Computed values

Ag₂CuPSe₄ [I4̄] by r2SCAN with spin–orbit coupling (remark: The undoped crystal's own electrons and holes change the coefficient by 10 μV/K or more up to 10¹⁸ per cm³ at 600 K and up to 10¹⁹ at 900 K, and the second set's often at heavier doping and lower temperature too. Those values, of which some even have their sign reversed, hang on the gap, and on giving electrons and holes the same relaxation time. r2SCAN usually makes a gap too narrow. HSE06 gives these bands a gap of 1.22 eV) => relaxation-time-normalized electrical conductivity of the undoped crystal at 600 K 0.025 ×10¹⁸ per Ω m s, relaxation-time-normalized electrical conductivity of the undoped crystal at 900 K 0.29 ×10¹⁸ per Ω m s
In₂GaAs₃ [I4̄m2], p-type transport by r2SCAN with spin–orbit coupling (remark: The undoped crystal's own electrons and holes change the coefficient by 10 μV/K or more up to 10¹⁹ per cm³ at 600 K and up to 10¹⁹ at 900 K, and the second set's often at heavier doping and lower temperature too. Those values, of which some even have their sign reversed, hang on the gap, and on giving electrons and holes the same relaxation time. r2SCAN usually makes a gap too narrow. HSE06 gives these bands a gap of 0.49 eV) => Seebeck coefficient at 900 K and a carrier concentration of 1e+18 cm⁻³ -80 μV K⁻¹, Seebeck coefficient at 900 K and a carrier concentration of 1e+19 cm⁻³ 203 μV K⁻¹, Seebeck coefficient at 900 K and a carrier concentration of 1e+20 cm⁻³ 241 μV K⁻¹, Seebeck coefficient at 900 K and a carrier concentration of 1e+21 cm⁻³ 105 μV K⁻¹
YMgGa [P6̄2m] by HSE06 with spin–orbit coupling => Seebeck coefficient Sa of the undoped material at 300 K 4 μV K⁻¹, Seebeck coefficient Sa of the undoped material at 600 K 0 μV K⁻¹, Seebeck coefficient Sa of the undoped material at 900 K -12 μV K⁻¹, Seebeck coefficient along c at zero doping and T = 300 K -20 μV K⁻¹, Seebeck coefficient along c at zero doping and T = 600 K -37 μV K⁻¹, Seebeck coefficient along c at zero doping and T = 900 K -38 μV K⁻¹
beryllium telluride [F4̄3m], p-type transport by HSE06 with spin–orbit coupling => maximum PF/τ at 300 K 5.5 ×10¹⁰ W/(m K² s), maximum PF/τ at 600 K 16 ×10¹⁰ W/(m K² s), maximum PF/τ at 900 K 31 ×10¹⁰ W/(m K² s)
SnIrSe [P2₁/c], temp. 300 K by DFT-r2SCAN => κph 14 W m⁻¹ K⁻¹, phonon thermal conductivity of the isotopically pure crystal 14 W m⁻¹ K⁻¹, κ_lat (grain size 100 nm) 6.6 W m⁻¹ K⁻¹, lattice thermal diffusivity 7.3 mm²/s, volumetric specific heat at constant volume 1.93 MJ/(m³ K), anharmonic phonon linewidth as a percentage of phonon frequency (weighted by heat capacity) 0.44
caesium hexafluorohafnate [P3̄m1] by DFT-r2SCAN => electron Fröhlich coupling constant 6.17, average LO phonon energy 30 meV
wurtzite-stannite Ag₂HgSnSe₄ by r2SCAN with spin–orbit coupling (remark: The undoped crystal's own electrons and holes change the coefficient by 10 μV/K or more up to 10¹⁹ per cm³ at 300 K, up to 10²⁰ at 600 K and up to 10²⁰ at 900 K, and the second set's often at heavier doping and lower temperature too. Those values, of which some even have their sign reversed, hang on the gap, and on giving electrons and holes the same relaxation time. r2SCAN usually makes a gap too narrow. HSE06 gives these bands a gap of 0.41 eV) => Seebeck coefficient Sa of the undoped material at 300 K -11 μV K⁻¹, Seebeck coefficient Sa of the undoped material at 600 K -13 μV K⁻¹, Seebeck coefficient Sa of the undoped material at 900 K -15 μV K⁻¹, b-axis Seebeck coefficient αb (undoped, T = 300 K) -90 μV K⁻¹, b-axis Seebeck coefficient αb (undoped, T = 600 K) -97 μV K⁻¹, b-axis Seebeck coefficient αb (undoped, T = 900 K) -102 μV K⁻¹
rubidium bisulfide [P2₁/m], p-type transport by r2SCAN with spin–orbit coupling => Seebeck coefficient at 300 K and a carrier concentration of 1e+18 cm⁻³ 584 μV K⁻¹, Seebeck coefficient at 300 K and a carrier concentration of 1e+19 cm⁻³ 389 μV K⁻¹, Seebeck coefficient at 300 K and a carrier concentration of 1e+20 cm⁻³ 214 μV K⁻¹, Seebeck coefficient at 300 K and a carrier concentration of 1e+21 cm⁻³ 92 μV K⁻¹
InAlSe₃ [Cmc2₁], temp. 300 K by r2SCAN+rVV10 => cutoff frequency for 50% of the phonon heat transport 29 cm⁻¹, cutoff frequency for 90% of the phonon heat transport 101 cm⁻¹
A15 V₃Rh, temp. 300 K by DFT-r2SCAN (remark: metallic, and in good metals electrons carry most of the heat; the lattice part leaves out scattering by electrons, so may be too high) => κel at 300 K from the Wiedemann–Franz relation 32 W m⁻¹ K⁻¹, κph 60 W m⁻¹ K⁻¹, phonon thermal conductivity of the isotopically pure crystal 60 W m⁻¹ K⁻¹, κ_lat (grain size 100 nm) 32 W m⁻¹ K⁻¹, lattice thermal diffusivity 21 mm²/s, volumetric specific heat at constant volume 2.82 MJ/(m³ K), anharmonic phonon linewidth as a percentage of phonon frequency (weighted by heat capacity) 0.15
EuPb₃ [Pm3̄m] by DFT-PBEsol => ħω_p for each spin channel 2.6 eV, density of states at the Fermi level per spin 0.18 per eV per atom, λep in each spin channel 0.22, transport electron-phonon coupling constant for each spin channel 0.23
Ga₂IrO₆ [Pnnm] by DFT-r2SCAN => dNN(Ga–O) 1.92 Å, dNN(Ir–O) 1.92 Å
FeScO₃ [P6₃/mmc] by r2SCAN+U and HSE06 => highest polar longitudinal optical phonon frequency 721 cm⁻¹
Sr2GdBiO6 [P21/c] by DFT-r2SCAN => rms displacement of Bi along the a axis at 298 K 0.057 Å, b-axis RMS displacement of Bi at 298 K 0.056 Å, rms displacement of Bi along c at 298 K 0.057 Å, rms displacement of O along the a axis at 298 K 0.094 Å, b-axis RMS displacement of O at 298 K 0.095 Å, rms displacement of O along c at 298 K 0.097 Å
Ta₆RhIr [Pm3̄] by DFT-r2SCAN => (1/ρ)(dρ/dT) at 300 K 0.36 % per K, electrical resistivity at 77 K 3.3 uOhm cm, 300 K resistivity of a 8 nm line along the most conductive of the three axes 41 uOhm cm, current-weighted electron mean free path at 300 K 9.7 nm, transport relaxation time τtr (Drude model, 300 K) 17 fs, κel at 300 K from the Wiedemann–Franz relation 37 W m⁻¹ K⁻¹
InAlS₃ [Cmc2₁] by r2SCAN and r2SCAN+rVV10 (remark: signs depend on the cell's orientation) => Pockels coefficient r33 -2.19 pm/V, Pockels coefficient r23 0.73 pm/V, Pockels coefficient r51 0.45 pm/V, Pockels coefficient r13 -0.35 pm/V, Pockels coefficient r42 0.20 pm/V
Pt₂PdIn [P4/mmm] by DFT-r2SCAN => square root of the mean-square Fermi velocity 0.42 ×10⁶ m/s, ħω_ln 10 meV, Allen–Dynes root-mean-square phonon frequency ω2 12 meV, λ⟨(ħω)²⟩ 52 meV², energy below which phonons contribute 50% of the EPC constant λ 10 meV, ħω_max 24 meV
monoclinic iron(III) phosphate, temp. 300 K by r2SCAN+U => κph 2.4 W m⁻¹ K⁻¹, phonon thermal conductivity of the isotopically pure crystal 2.4 W m⁻¹ K⁻¹, κ_lat (grain size 100 nm) 1.8 W m⁻¹ K⁻¹, lattice thermal diffusivity 1.2 mm²/s, volumetric specific heat at constant volume 1.97 MJ/(m³ K), anharmonic phonon linewidth as a percentage of phonon frequency (weighted by heat capacity) 3.7
Mg₂(PO₄)Cl [Pna2₁], p-type transport by r2SCAN with spin–orbit coupling (remark: The holes are so heavy that they may hop rather than move in bands, which the calculation assumes) => Seebeck coefficient at 600 K and a carrier concentration of 1e+18 cm⁻³ 865 μV K⁻¹, Seebeck coefficient at 600 K and a carrier concentration of 1e+19 cm⁻³ 667 μV K⁻¹, Seebeck coefficient at 600 K and a carrier concentration of 1e+20 cm⁻³ 468 μV K⁻¹, Seebeck coefficient at 600 K and a carrier concentration of 1e+21 cm⁻³ 268 μV K⁻¹
cupric selenate [C2/c] by DFT-r2SCAN => first moment of the normalized copper partial phonon density of states 206 cm⁻¹, first moment of the normalized selenium partial phonon density of states 331 cm⁻¹, first moment of the normalized oxygen partial phonon density of states 461 cm⁻¹
Al4SiC4 [P63mc] by DFT-r2SCAN => average static dielectric constant 14.4, mean polar optical phonon energy 90 meV, mean energy of the phonon modes ⟨Eph⟩ 62 meV
Ba₂SrS₃ [Immm], n-type conduction by HSE06 with spin–orbit coupling => Seebeck coefficient at 600 K and a carrier concentration of 1e+18 cm⁻³ -588 μV K⁻¹, Seebeck coefficient at 600 K and a carrier concentration of 1e+19 cm⁻³ -391 μV K⁻¹, Seebeck coefficient at 600 K and a carrier concentration of 1e+20 cm⁻³ -201 μV K⁻¹, Seebeck coefficient at 600 K and a carrier concentration of 1e+21 cm⁻³ -62 μV K⁻¹
NaNiH₃ [Pm3̄m], temp. 600 K by DFT-r2SCAN => cutoff frequency for 50% of the phonon heat transport in 100 nm grains 160 cm⁻¹, cutoff frequency for 90% of the phonon heat transport in 100 nm grains 247 cm⁻¹
NiTaO₄ [P2/c] by r2SCAN+U (remark: may be too low, without LO-TO splitting) => upper limit of the phonon spectrum 810 cm⁻¹